Simulation summary

## Ga$_{2}$Te$_{2}$Y$_{7}$ (space group Imm2)
r²SCAN results
remark: metallic, and in good metals electrons carry most of the heat
Pugh ratio (K/G): 1.77
compressional wave velocity: 4.40 km/s
S-wave velocity V$_{S}$: 2.50 km/s
average speed of sound: 2.78 km/s
Debye temperature T$_{D}$: 272 K
minimum lattice thermal conductivity: 0.57 W/m-K